Computed values

Compound & Symmetry & Case & Theory & Remark & Result \\
\hline
cuprous oxide (Cu$_2$O) & R$\bar{3}$m, No. 166 & uniaxial strain ∥ [1$\bar{1}$00]: -1.2% & PET-OMAD-S (machine-learned potential) & - & strain energy 0.028 meV/atom; longitudinal stress in uniaxial tension (+) or compression (−) -0.045 GPa \\
WMo$_2$AlN$_4$ & Cm, No. 8 & ε$_{biax}$ = +2.25% in the (001) plane & MACE-MPA-0 (machine-learned potential) & - & strain energy 7.927 meV/atom; average in-plane stress (tensile positive) 4.814 GPa \\
PtNiGe$_2$ & P2$_1$/m, No. 11 & ε$_{biax}$ = +1.5% in the (001) plane & MACE-MPA-0 (machine-learned potential) & - & strain energy 3.570 meV/atom; average in-plane stress (tensile positive) 2.479 GPa \\
HfVSe4 & - & sheet, +4% biaxial strain in its plane & MACE-MPA-0 (machine-learned potential) & - & strain energy 21.28 meV/atom; average in-plane stress (tensile positive) 2.065 N/m \\
MoS2 & - & sheet, +0.8% biaxial strain in its plane & SevenNet-l3i5 (machine-learned potential) & - & strain energy 1.881 meV/atom; average in-plane stress (tensile positive) 1.260 N/m \\
CdIn2Se2Te2 & C2 & +3% uniaxial strain along [100], other dimensions held & SevenNet-l3i5 (machine-learned potential) & - & strain energy 4.448 meV/atom; longitudinal stress in uniaxial tension (+) or compression (−) 1.325 GPa \\
ordered InP$_{0.5}$As$_{0.5}$ & R3m, No. 160 & ε$_{biax}$ = -2.4% in the (0001) plane & r²SCAN+rVV10 & doubtful: it includes the strain energy of another functional's geometry & strain energy -2.352 meV/atom \\
monoclinic hafnium oxide & P2$_1$/c, No. 14 & (100)-plane biaxial strain: -1.5%, cell clamped out of plane & DFT-PBE & - & strain energy 8.847 meV/atom; average in-plane stress (tensile positive) -7.802 GPa \\
InGaMgO$_4$ & R3m, No. 160 & under +1.2% shear between [1$\bar{1}$00] and [0001] & DFT-PBE & - & strain energy 0.173 meV/atom; shearing stress (τ) 0.699 GPa \\
KSrCO3F & P-6m2 & +1.5% uniaxial strain along [0001], other dimensions held & DFT-PBE & - & strain energy 1.027 meV/atom; longitudinal stress in uniaxial tension (+) or compression (−) 1.258 GPa \\
FePt3Ni2 & Pmmm & +1.5% biaxial strain in the (001) plane & PET-OMat-S (machine-learned potential) & - & strain energy 6.751 meV/atom; average in-plane stress (tensile positive) 5.255 GPa \\
ZrTi2MoSi8 & C222 & -3.6% uniaxial strain along [001] & SevenNet-0 (machine-learned potential) & - & strain energy 9.993 meV/atom; longitudinal stress in uniaxial tension (+) or compression (−) -6.366 GPa \\
Cu4In3Sn & Pmm2 & +2.4% uniaxial strain along [001], other dimensions held & DFT-PBE & doubtful & strain energy 3.790 meV/atom \\
ordered NiSi$_{0.25}$Ge$_{0.75}$ & Pm, No. 6 & under uniaxial strain of +2% in the [010] direction, other dimensions fixed & DFT-PBE & doubtful & strain energy 2.836 meV/atom \\
MgZn$_2$O$_3$ & I$\bar{4}$m2, No. 119 & ε$_{biax}$ = -2.4% in the (001) plane & vdW-DF-C09 & - & strain energy 4.725 meV/atom; average in-plane stress (tensile positive) -2.665 GPa \\
α-SnCN$_2$H$_5$I$_3$ & Amm2, No. 38 & uniaxial strain ∥ [010]: +3% & SevenNet-l3i5 (machine-learned potential) & - & strain energy 0.476 meV/atom; longitudinal stress in uniaxial tension (+) or compression (−) 0.239 GPa \\
Co2Ni2GeSi3 & Pm & -1.5% biaxial strain in the (001) plane & PET-OMat-S (machine-learned potential) & - & strain energy 4.951 meV/atom; average in-plane stress (tensile positive) -4.247 GPa \\
GaNbO4 & C2/m & -0.75% biaxial strain in the (010) plane & PET-OMat-S (machine-learned potential) & - & strain energy 1.224 meV/atom; average in-plane stress (tensile positive) -2.023 GPa \\
w-boron nitride & P6$_3$mc, No. 186 & under uniaxial strain of +1.5% in the [0001] direction, other dimensions fixed & DFT-PBE & - & strain energy 4.060 meV/atom; longitudinal stress in uniaxial tension (+) or compression (−) 14.21 GPa \\
NbSSe & P-6m2 & +1.5% uniaxial strain along [1-100] & PBE+D3(BJ) & - & strain energy 1.771 meV/atom; longitudinal stress in uniaxial tension (+) or compression (−) 2.148 GPa \\
Nb2O5 & Cmmm & -1.2% uniaxial strain along [100] & WC & - & strain energy 1.460 meV/atom; longitudinal stress in uniaxial tension (+) or compression (−) -2.692 GPa \\
InGa3Se4 & Cm & +0.8% biaxial strain in the (100) plane & rev-vdW-DF2 & - & strain energy 0.851 meV/atom; average in-plane stress (tensile positive) 0.725 GPa \\
rhombohedral Al4C3 & R-3m & +3% uniaxial strain along [0001], other dimensions held & PBE+D3(BJ) & - & strain energy 11.64 meV/atom; longitudinal stress in uniaxial tension (+) or compression (−) 10.24 GPa \\
SnSSe & - & nanosheet, biaxial in-plane strain ε = +3% & DFT-PBEsol & - & strain energy 17.21 meV/atom; average in-plane stress (tensile positive) 2.199 N/m \\